Computed values

- a single Co adatom on Cu(111) with Co in a quarter of its top layer: r2SCAN+rVV10 (remark: not checked against measurements; the added element's arrangement is assumed) E_a (exchange mechanism, adatom with surface atom) 1.488 eV